Q: What does PET-OMAD-S (machine-learned potential) give for ordered HgS<sub>0.25</sub>Se<sub>0.5</sub>Te<sub>0.25</sub> (P3m1)?
A: The heat of formation is -0.2 eV per atom.